Calculated properties

With HSE06-D3(BJ)//r2SCAN+rVV10, we obtain for the reaction GeCl3* + H* → GeCl2* + HCl(g) (elimination from an adsorbed fragment; the group's Cl leaves with the other site's H) at two bonded surface atoms (Ge-GeCl3 and Ge-H) on otherwise H-covered Ge(110) (1.36 nm² cell) (remark: not checked against measurements) an activation energy of 1.90 eV, a reverse activation energy from the adsorbed products of 0.00 eV and an effective energy barrier including the desorption step (largest climb from any state to any later state) of 2.20 eV.
Calculations on the reaction Si-O-H* + Sn(NMe2)4 → Si-O-Sn(NMe2)3* + HNMe2 (next cycle's ligand exchange; following O-H* + SiCl4 → O-SiCl3* + HCl and then O-SiCl3* + H2O → O-SiCl2(OH)* + HCl and then O-SiCl2(OH)* + H2O → O-SiCl(OH)2* + HCl and then O-SiCl(OH)2* + H2O → O-Si(OH)3* + HCl; the grafted Si is bonded to one O of the surface) on α-cristobalite SiO2(101) with a single-silanol density of 4.9 nm⁻² (1.63 nm² supercell) with r2SCAN+rVV10 (remark: this method missed its lab check on barriers) yield an activation energy E_a measured from the adsorbed state of 0.27 eV, a barrier height measured from the separated reactants of -1.24 eV, a reverse activation energy relative to the adsorbed products of 0.87 eV and an overall E_a (max. rise from any state to a later state, incl. desorption) of 0.89 eV.
Calculations on the reaction N-H* + Y(MeCp)3 → N-Y(MeCp)2* + MeCpH (first ligand exchange) on β-Si3N4(0001) terminated with 6.0 NH2 and 6.0 NH groups per nm² (1.50 nm² supercell) with r2SCAN+rVV10 (remark: this method missed its lab check on barriers) yield an activation energy E_a measured from the adsorbed state of 1.73 eV, a barrier height measured from the separated reactants of 0.62 eV, a reverse activation energy relative to the adsorbed products of 0.69 eV and an overall E_a (max. rise from any state to a later state, incl. desorption) of 1.73 eV.
Calculations on the reaction SiH3* → SiH* + H2(g) (elimination from an adsorbed fragment; the group's H leaves with one of its own H atoms) at the two atoms of one dimer (Si-SiH3 and Si-H) on hydrogen-passivated (2×1) reconstruction of the silicon (001) surface, outside the reaction site (2.36 nm² surface cell) with rev-vdW-DF2//r2SCAN+rVV10 (remark: not checked against measurements) yield a forward activation energy, maximum minimum-to-transition-state rise of 2.02 eV and a ΔE‡_rev, largest rise from a minimum to a saddle of 0.18 eV.
With ωB97M-V//r2SCAN+rVV10, we obtain for the ligand transfer F* + SiHCl(CH3)2 → Cl* + SiHF(CH3)2, which hands Cl to a top Ga atom (originally bonded to 3 N and 3 F) on GaN(0001) at θ(F) = 0.75 ML with respect to top-layer Ga (1.40 nm² surface cell) (remark: r2SCAN+rVV10 missed its lab check on barriers; a barrierless path may exist; a higher saddle may lie on the way; the polar slab has an unscreened field) an E_a from the adsorbed state of 0.38 eV, an E_TS − E_separated reactants of -0.99 eV and a reverse activation energy from the adsorbed products of 0.95 eV.
With HSE06-D3(BJ)//r2SCAN+rVV10, we obtain for the reaction H2(g) + Cl* → H* + HCl(g) (exchange with a surface group; the molecule's H atom bonds to the surface group's Cl atom, and the rest of the molecule stays on the surface) at a surface Al atom on otherwise clean AlAs(110) (a neighbouring As bears H, 1.36 nm² cell) (remark: not checked against measurements; the products lie above the transition state; the saddle covers only part of the step) an E_a from the adsorbed state of 0.91 eV, an E_TS − E(separated reactants) of 0.71 eV and an effective energy barrier including the desorption step (largest climb from any state to any later state) of 1.77 eV.
With ωB97M-V//r2SCAN+rVV10, we obtain for the reaction O-H* + ZnEt2 → O-ZnEt* + C2H6 (first ligand exchange) on Si0.5Ge0.5(100) bearing OH at every dimer Si and H at every dimer Ge, on alternate sides of the dimer row (1.22 nm² surface cell) (remark: r2SCAN+rVV10 missed its lab check on barriers; one random arrangement of the alloy) an E_a from the adsorbed state of 1.00 eV, an E_TS − E(separated reactants) of 0.17 eV, a reverse activation energy from the adsorbed products of 1.84 eV and an effective energy barrier including the desorption step (largest climb from any state to any later state) of 1.00 eV.
With rev-vdW-DF2//r2SCAN+rVV10, we obtain for the reaction Ta(NMe2)5 → Ta(NMe2)4* + NMe2* (dissociative adsorption) on pristine W(110) surface (1.13 nm² surface cell) (remark: r2SCAN+rVV10 missed its lab check on barriers; a barrierless path may exist; a lower path may exist; other bonds change too) an energy barrier measured from the start of the path of 0.03 eV, an E_TS − E(separated reactants) of -2.04 eV, a backward reaction barrier of 0.96 eV and an effective energy barrier (largest climb from any state to any later state on the path) of 0.03 eV.
With ωB97M-V//r2SCAN+rVV10, we obtain for the ligand transfer O* + PF5 → O-PF4* + F*, which hands F to a top Sn atom (originally bonded to 5 O) on bare rutile SnO2(110) (1.29 nm² cell) (remark: not checked against measurements; sensitive to the slab's thickness; the saddle may be that of another motion) an E_a from the adsorbed state of 0.03 eV, an E_TS − E_separated reactants of -1.85 eV, a backward reaction barrier of 0.05 eV and an overall activation barrier (maximum energy increase from any state to a subsequent one) of 0.03 eV.
With HSE06-D3(BJ)//r2SCAN+rVV10, we obtain for the reaction O-H* + SnI4 → O-SnI3* + HI (first ligand exchange) on hydroxylated bixbyite In2O3(111), OH_br density = 3.4 nm⁻² (br = bridging) (1.78 nm² surface cell) (remark: r2SCAN+rVV10 missed its lab check on barriers; a lower path may exist; the saddle may be that of another motion) an E_a from the adsorbed state of 1.67 eV, an E_TS − E(separated reactants) of -0.44 eV, a reverse barrier height with respect to an intermediate of 0.50 eV and an effective energy barrier including the desorption step (largest climb from any state to any later state) of 2.04 eV.
With r2SCAN+rVV10, we obtain for the reaction O-H* + (O)2InMe* → (O)3In* + CH4 (later ligand exchange; following O-H* + InMe3 → O-InMe2* + CH4 and then O-H* + O-InMe2* → (O)2InMe* + CH4; the grafted In is bonded to two O and one OH of the surface) on hydroxylated α-Al2O3(0001) with 15.3 bridging OH per nm² (1.37 nm² supercell) (remark: this method missed its lab check on barriers) an energy barrier from the path's initial state of 2.06 eV and a reverse activation energy relative to the adsorbed products of 0.89 eV.
With rev-vdW-DF2//r2SCAN+rVV10, we obtain for the reaction WCl4* → WCl3* + Cl* (further dissociation; following WCl5 → WCl4* + Cl*; the grafted W is bonded to seven Cu of the surface) on bare Cu(111) (0.88 nm² cell) (remark: not checked against measurements) an activation energy of 0.30 eV and a backward reaction barrier of 0.10 eV.